Computed values

isolated slab with 6 metal-atom layers built from bulk P21/c HfO2 in the (010) orientation, with 1 HCl taken up on each face per 26 Å² cell by r2SCAN+rVV10 (remark: not checked against measurements) → mean bond length of surface chlorine with 2 cation neighbours 2.58 Å, ⟨q_Bader⟩ of surface Cl_2c -0.66 e, mean bond length of surface oxygen with 2 cation neighbours 2.01 Å, ⟨q_Bader⟩ of surface O_2c -1.24 e, mean bond length of surface oxygen with 3 cation neighbours 2.12 Å, ⟨q_Bader⟩ of surface O_3c -1.31 e